DFT results

amorphous HfO2 with 6.7 OH per nm², reaction O-H* + Si3H8 → O-SiH2(SiH3)* + SiH4, 1.19 nm² cell, gas at 10 Pa / transition-state theory on HSE06-D3(BJ)//r2SCAN+rVV10 (remark: r2SCAN+rVV10 missed its lab check on sticking probabilities; one patch of a glass that a learned potential made; with estimated vibrations) / log10 of the rate constant of the reaction from the adsorbed state in s⁻¹ (250 °C) 1.0